Simulation summary

tetragonal Pt2Si (space group I4/mmm), shear strain of +3.6% between the [110] and [001] directions
functional: HSE06
calculated bandgap: 0.00 eV

rhombohedral MgAl2SnO6 (space group R3)
functional: HSE06
calculated bandgap: 5.16 eV

TiTaMnNi (space group F-43m), +1% biaxial strain in the (001) plane
functional: r2SCAN
calculated bandgap: 0.00 eV

monoclinic BiPTe2I2 (space group Pm)
functional: LDA
calculated bandgap: 0.75 eV